Calculated properties

With DFT (LDA), we obtain for layered hexagonal AlN alloyed with Zn and Zr (16.7% and 16.7% of the cation sublattice, respectively), flat layers imposed (epitaxial constraint: wurtzite-phase (0001), biaxial strain -2%, single quasirandom configuration, Al32Zn8Zr8N48) (remark: the same calculation in HSE06 missed its lab check) a theoretical band gap Eg (counting any defect levels) of 1.00 eV.

Calculations on Mg-Nb co-doped m-HfO2 (P21/c), 6.25 cat% Mg and 12.5 cat% Nb (0 GPa, Hf26Nb4Mg2O64 quasirandom supercell, single configuration) with DFT-r2SCAN (remark: not checked against measurements) yield a theoretical band gap Eg (counting any defect levels) of 3.44 eV.

With HSE06 on r2SCAN+rVV10 geometries, we obtain for monoclinic (P21/c) Hf0.75Zr0.25O2 with Ca on 6.25% of the cation sites and compensating vacancies on 3.12% of the O sites (stress-free, one quasi-random Hf23Zr7Ca2O62 cell) (remark: not checked against measurements) a theoretical band gap Eg (counting any defect levels) of 5.28 eV.

Calculations on the planar-constrained layered hexagonal phase of Al0.75Sc0.25N with 8.33% of the cations replaced by Ti and 8.33% of the anions by C (0 GPa, Al32Sc12Ti4C4N44 quasirandom supercell, single configuration) with DFT (LDA) (remark: the same calculation in HSE06 missed its lab check) yield a theoretical band gap Eg (counting any defect levels) of 0.97 eV.

With HSE06 on r2SCAN+rVV10 geometries, we obtain for antipolar orthorhombic (Pbca) ZrO2 (clamped to the polar phase's (011) plane at +1% biaxial strain, in its own lowest orientation) (remark: not checked against measurements) a theoretical band gap Eg of 5.43 eV.

Calculations on zb-AlN:Li,Hf with Li on 8.33% and Hf on 16.7% of cation sites (0 GPa, Al36Hf8Li4N48 quasirandom supercell, single configuration) with HSE06 on r2SCAN+rVV10 geometries (remark: this method missed its lab check) yield a theoretical band gap Eg (counting any defect levels) of 1.59 eV.

Calculations on Pca2₁ HfO2 with 6.25% Gd on cation sites, compensated by vacancies on 1.56% of O sites (on a (111) polar-phase template at +2% epitaxial strain, in its own energetically favored orientation, one Hf30Gd2O63 quasirandom configuration) with HSE06 on r2SCAN+rVV10 geometries (remark: not checked against measurements; 4f levels left out) yield a theoretical band gap Eg (counting any defect levels) of 5.00 eV.

Calculations on La-P co-doped m-Hf0.5Zr0.5O2 (P21/c), 9.38 cat% La and 9.38 cat% P (0 GPa, Hf13Zr13La3P3O64 quasirandom supercell, single configuration) with DFT (LDA) (remark: not checked against measurements) yield a theoretical band gap Eg (counting any defect levels) of 3.61 eV.

Calculations on Ga-V co-doped m-HfO2 (P21/c), 9.38 cat% Ga and 9.38 cat% V (0 GPa, Hf26Ga3V3O64 quasirandom supercell, single configuration) with DFT-HSE06 (remark: not checked against measurements) yield a theoretical band gap Eg (counting any defect levels) of 3.62 eV.

With HSE06 on r2SCAN+rVV10 geometries, we obtain for a bilayer of GaSe-type Ga2SSe (S-Ga-Ga-Se from the bottom) in AbbA CbbC stacking (stacking sequence read from the bottom up, capital letters denote anions) (remark: not checked against measurements) a theoretical band gap Eg of 2.61 eV.

With DFT-r2SCAN, we obtain for zinc blende Zn0.67Mg0.33O doped with 4.17% Ca on the cation sites (0 GPa, Zn30Mg16Ca2O48 quasirandom supercell, single configuration) (remark: the same calculation in HSE06 missed its lab check) a theoretical band gap Eg (counting any defect levels) of 2.07 eV.

With HSE06 on r2SCAN+rVV10 geometries, we obtain for wurtzite ZnO doped with 8.33% Be on the cation sites (biaxially strained (+3%) (0001) film, single Zn44Be4O48 SQS, coherent polarization reversal through the layered hexagonal phase) a theoretical band gap Eg (at the transition state) of 3.03 eV.